Simulation summary

| Compound | Space group | System | Method | Remark | Result |
|---|---|---|---|---|---|
| bare a-InGaZnO4 surface | - | surface Zn atom (bonded to 3 O, and to F of the adsorbate; 1.5 Å below the adsorbate-free surface's top heavy atom) beside reacted HF (split into F (on In and Zn) and H (on O)), coverage 0.86 per nm² | r2SCAN ΔSCF on r2SCAN+rVV10 geometries | its lab check passed, but had no case like this; one small patch, and a learned potential made the glass; its calibration, in a metal, may not carry over; other products may be lower | Zn 2p3/2 core ionization energy (relative to the vacuum level of the surface with no adsorbate, calibrated using one experimental peak) 1027.96 eV |
| reactant complex of the gas-phase protolysis Al(CH3CH(CH3)O)(CH3)2 + N2H4 → Al(NH2NH)(CH3)2 + CH3CH(CH3)OH | - | singlet | ωB97M-V//ωB97X-D3(BJ) | not checked against measurements | H_rel (298 K, separated reactants as zero) -108.2 kJ/mol |
| amorphous In-Ga-Zn oxide (In:Ga:Zn = 1:1:2) | - | In atom (bonded to 5 O; to 6 O without the defect; 3.69 Å from the defect) at interstitial H (charge -1; as a hydroxyl; nearest metals Zn at 2.5 Å, Zn at 2.6 Å, Ga at 2.9 Å, In at 3.4 Å and Ga at 3.5 Å) | r2SCAN | not checked against measurements; a learned potential made the glass; metals trap two of the electrons, and in HSE06 such forms are almost never as stable as charge +1; without the cell's charged background, about 0.2 eV higher per unit of positive charge; with the core hole its sign may differ | initial-state In 1s core-level shift (CLS) from the mean In binding energy in the defect-free film -0.03 eV; In 1s binding energy shift in the initial-state approximation, relative to the same atom without the defect -0.15 eV |
| (110)-oriented SrTiO3/LaAlO3 perovskite superlattice | - | 2 and 2 cation planes in turn, stress-free, space group P2/m | HSE06 on r2SCAN+rVV10 geometries | not checked against measurements | calculated band gap Eg 3.93 eV |
| insertion reaction CuI + SiH2 → Cu(SiH2I) in the gas phase | - | - | ωB97X-D3(BJ) | - | q_Hirshfeld(Cu) in the product 0.26 e; q_Hirshfeld(Si) in the product 0.03 e |
| gas-phase dissociative electron attachment e⁻ + Ta(OEt)3 → Ta(OEt)2⁻ + OEt | - | - | B2GP-PLYP-D3(BJ)//ωB97X-D3(BJ) | not checked against measurements; a ground state's spin is unsure; spin-contaminated; a structure keeps a stray imaginary mode | minimum energy thermochemically required for the reaction at 0 K 4.70 eV |
| wurtzite-type AlN substituted with magnesium on 12.5% of the cation sites and compensating nitrogen vacancies on 4.17% of the nitrogen sites | - | stress-free, one quasi-random Al42Mg6N46 cell | HSE06 | the same calculation in r2SCAN+rVV10 missed its lab check | εxx^∞ (x ⊥ c) 4.23; ε∞ parallel to c 4.44 |
| gaseous Fe(CO)4(NCMe)⁺ | - | doublet, cation of: (acetonitrile)tetracarbonyliron | ωB97X-D3(BJ) | - | shortest center-to-ligand Fe-C distance 1.854 angstrom; longest centre–ligand distance r_max(Fe–C) 1.940 angstrom; Fe–N distance 1.974 angstrom; smallest carbon–iron–carbon angle 90 deg; widest angle at iron between two Fe–C bonds 169 deg; minimum bond angle θ(C–Fe–N) 89 deg |
| alpha-quartz silica | P3221 | B_Si-S_O pair, charge -1, C1 symmetry | r2SCAN | - | average distance between the defect B atom and 3 neighboring O atoms 1.440 angstrom; net μ_spin 0 Bohr magnetons |
| gaseous SnCl2I | - | name: dichloroiodotin | ωB97M-V//ωB97X-D3(BJ) | - | change in cation energy upon geometry optimization from the neutral structure -0.87 eV; anion relaxation energy (E_relaxed − E_neutral geometry) -0.75 eV |
| reaction TiI4* + Si* → TiI3* + SiI* on Si/Ti-terminated C54-TiSi2(131) (axes a < b < c) | - | - | harmonic transition-state theory on r2SCAN+rVV10//rev-vdW-DF2 | the same calculation in rev-vdW-DF2 missed its lab check on barriers; close to its periodic image, so may depend on the cell's size | log10 of the forward rate constant in s⁻¹ at 200 °C, per site at unit coverages 0.7; log10 of the forward rate constant in s⁻¹ at 300 °C, per site at unit coverages 2.8; log10 of the forward rate constant in s⁻¹ at 400 °C, per site at unit coverages 4.2 |
| Cl atom loss from gas-phase RuCl2(NH2)⁻ to give RuCl(NH2)⁻ | - | - | ωB97M-V//ωB97X-D3(BJ) | not checked against measurements | ΔE_diss(0 K) 3.79 eV |